DFT results

ωB97M-V//ωB97X-D3(BJ) predicts that the gas-phase dissociation SnF2Cl⁺ → SnFCl⁺ + F (remark: not checked against measurements) has a dissociation energy at 0 K of 3.64 eV. ωB97M-V//ωB97X-D3(BJ) gives WH2F⁺ → H⁺ + WHF in the gas phase (remark: not checked against measurements) a dissociation energy at 0 K of 8.01 eV. ωB97M-V//ωB97X-D3(BJ) predicts that the Mn(CO)2⁻ + I dissociation channel of isolated MnI(CO)2⁻ (remark: not checked against measurements; spin-contaminated; a ground state's spin is unsure) has a dissociation energy at 0 K of 4.22 eV. ωB97M-V//ωB97X-D3(BJ) gives the gas-phase dissociation InMeCl⁻ → InCl + CH3⁻ (remark: not checked against measurements) a dissociation energy at 0 K of 2.67 eV. ωB97M-V//ωB97X-D3(BJ) gives the gas-phase dissociation ReO3Cl⁻ → ReO3⁻ + Cl (remark: not checked against measurements) a dissociation energy at 0 K of 2.55 eV. ωB97M-V//ωB97X-D3(BJ) gives gas-phase fragmentation of the VBr4⁻ anion to Br⁻ and neutral VBr3 (remark: not checked against measurements; unsure, as CCSD(T) disagrees) a dissociation energy at 0 K of 3.26 eV. ωB97M-V//ωB97X-D3(BJ) gives the gas-phase dissociation InF(OH)2⁺ → In(OH)2⁺ + F (remark: not checked against measurements) a dissociation energy at 0 K of 1.60 eV. ωB97M-V//ωB97X-D3(BJ) gives the gas-phase dissociation MoCl2(NMe2)⁺ → MoCl2 + NMe2⁺ (remark: not checked against measurements; a ground state's spin is unsure; the ion is taken intact, though it has a lower isomer) a dissociation energy at 0 K of 4.41 eV. ωB97M-V//ωB97X-D3(BJ) predicts that the gas-phase dissociation W(OH)3⁺ → W(OH)2 + OH⁺ (remark: not checked against measurements; a ground state's spin is unsure) has a dissociation energy at 0 K of 10.84 eV. ωB97M-V//ωB97X-D3(BJ) gives the gas-phase dissociation Hf(NMe2)2(OH)⁻ → Hf(NMe2)2⁻ + OH (remark: not checked against measurements) a dissociation energy at 0 K of 5.70 eV. ωB97M-V//ωB97X-D3(BJ) gives gas-phase fragmentation of the GaOI⁻ anion to I⁻ and neutral GaO (remark: not checked against measurements) a dissociation energy at 0 K of 1.40 eV. ωB97M-V//ωB97X-D3(BJ) gives the fragmentation of gas-phase Mo(CO)(PF3)⁺ to PF3⁺ and neutral Mo(CO) (remark: not checked against measurements; a ground state's spin is unsure) a dissociation energy at 0 K of 6.18 eV. ωB97M-V//ωB97X-D3(BJ) gives the gas-phase dissociation Mo(OMe)3⁻ → Mo(OMe)2 + OCH3⁻ (remark: not checked against measurements; a ground state's spin is unsure) a dissociation energy at 0 K of 2.79 eV. ωB97M-V//ωB97X-D3(BJ) predicts that the gas-phase dissociation SeMe(vinyl)⁻ (in loosely held pieces) → Se(vinyl)⁻ + CH3 (remark: not checked against measurements; the ion is at best metastable) has a dissociation energy at 0 K of 0.13 eV. ωB97M-V//ωB97X-D3(BJ) gives O loss from VO2Br⁺ to give VOBr⁺ in the gas phase (remark: not checked against measurements; unsure, as CCSD(T) disagrees) a dissociation energy at 0 K of 3.08 eV. ωB97M-V//ωB97X-D3(BJ) gives the gas-phase dissociation BMe2(NMe3)⁺ → BMe(NMe3) + CH3⁺ (remark: not checked against measurements) a dissociation energy at 0 K of 9.28 eV.